Simulation summary

crystal; space group; experiment; method; result
Cl4CrK2; Cmce, no. 64; -; r²SCAN+rVV10; "calculated density 2.43 g/cm^3; E_compound − E_competing phases -2 meV per atom; cohesive energy of the solid 3.50 eV atom⁻¹"
CoF3; I4/mcm, no. 140; CoF3 (R-3c): density = 3.89 g/cm³ (293 K); r²SCAN+U; calculated density 3.49 g/cm^3
I6SnSr2; P-3m1, no. 164; -; r²SCAN+rVV10; "calculated density 4.46 g/cm^3; E_compound − E_competing phases 15 meV per atom; cohesive energy of the solid 3.24 eV atom⁻¹"
O3Ti2; I213, no. 199; O3Ti2 (R-3c): density = 4.53 g/cm³ (298 K); r²SCAN+U+rVV10; calculated density 4.36 g/cm^3
F3Mn; Immm, no. 71; F3Mn (triclinic, distorted rhombohedral, P-1): density = 3.66 g/cm³ (powder, X-ray diffraction); r²SCAN+U; "calculated density 3.77 g/cm^3; E_compound − E_competing phases 117 meV per atom; density of states at the Fermi level 0.22 per eV per atom"
rhombohedral FNdO; -; FNdO (phase not stated): density = 6.69 g/cm³; PBE; "calculated density 6.49 g/cm^3; E_compound − E_competing phases -48 meV per atom"
MnO4Pd; I41md, no. 109; -; r2SCAN; "calculated density 6.32 g/cm^3; E_compound − E_competing phases 29 meV per atom; cohesive energy of the solid 4.31 eV atom⁻¹"
BrNU; P4/nmm, no. 129; -; r²SCAN+rVV10; "calculated density 9.21 g/cm^3; E_compound − E_competing phases -108 meV per atom; cohesive energy of the solid 5.93 eV atom⁻¹"
Cu2O11V4; P-1, no. 2; -; r2SCAN; "calculated density 4.03 g/cm^3; E_compound − E_competing phases 85 meV per atom; cohesive energy of the solid 5.46 eV atom⁻¹; density of states at the Fermi level 0.24 per eV per atom"
FeMnSn4; P4/nbm, no. 125; -; r2SCAN; "calculated density 8.08 g/cm^3; E_compound − E_competing phases 83 meV per atom; cohesive energy of the solid 3.42 eV atom⁻¹; density of states at the Fermi level 0.48 per eV per atom"
BaFe3O12Ti4; Im-3, no. 204; -; r²SCAN+U; "calculated density 5.28 g/cm^3; E_compound − E_competing phases 62 meV per atom"
BaCu2P4; Fddd; -; r2SCAN; "calculated density 4.91 g/cm^3; E_compound − E_competing phases -39 meV per atom; cohesive energy of the solid 3.92 eV atom⁻¹; density of states at the Fermi level 0.10 per eV per atom"
CoNa3O4; Pmn21, no. 31; -; r²SCAN+U; "calculated density 2.75 g/cm^3; E_compound − E_competing phases 114 meV per atom"
ClLiO4; F-43m, no. 216; ClLiO4 (orthorhombic, Pnma): density = 2.428 g/cm³; r2SCAN; "calculated density 1.51 g/cm^3; E_compound − E_competing phases 103 meV per atom; cohesive energy of the solid 2.98 eV atom⁻¹"
F6GeZn; R-3, no. 148; -; r2SCAN; "calculated density 4.44 g/cm^3; E_compound − E_competing phases -102 meV per atom; cohesive energy of the solid 3.98 eV atom⁻¹"
BaFe2CmO5; P4/mmm, no. 123; -; r²SCAN+U; "calculated density 8.04 g/cm^3; E_compound − E_competing phases 17 meV per atom"
AuY; Cmcm, no. 63; -; r2SCAN; "calculated density 9.98 g/cm^3; E_compound − E_competing phases -92 meV per atom; cohesive energy of the solid 4.73 eV atom⁻¹; density of states at the Fermi level 0.71 per eV per atom"
BaHgPt; P63/mmc, no. 194; -; r²SCAN+rVV10; "calculated density 10.64 g/cm^3; E_compound − E_competing phases 35 meV per atom; cohesive energy of the solid 3.72 eV atom⁻¹; density of states at the Fermi level 0.37 per eV per atom"
Sc3Co4As4; Immm; -; r2SCAN; "calculated density 6.92 g/cm^3; E_compound − E_competing phases 103 meV per atom; cohesive energy of the solid 4.66 eV atom⁻¹; density of states at the Fermi level 0.29 per eV per atom"
Al2LiY; Cmcm, no. 63; -; PBE; "calculated density 3.12 g/cm^3; cohesive energy of the solid 3.47 eV atom⁻¹; density of states at the Fermi level 0.48 per eV per atom"
LaPtZn2; Cmcm, no. 63; -; r2SCAN; "calculated density 9.66 g/cm^3; E_compound − E_competing phases 12 meV per atom; cohesive energy of the solid 3.91 eV atom⁻¹; density of states at the Fermi level 0.46 per eV per atom"
CrMg2Mn2O8; Cm, no. 8; -; r²SCAN+U; "calculated density 4.01 g/cm^3; E_compound − E_competing phases 81 meV per atom"
BiRbSe2; R-3m, no. 166; -; r²SCAN+rVV10; "calculated density 5.94 g/cm^3; E_compound − E_competing phases -43 meV per atom; cohesive energy of the solid 3.10 eV atom⁻¹"
KNi5; P6/mmm, no. 191; -; r2SCAN; "calculated density 6.50 g/cm^3; E_compound − E_competing phases 429 meV per atom; cohesive energy of the solid 3.59 eV atom⁻¹; density of states at the Fermi level 1.21 per eV per atom"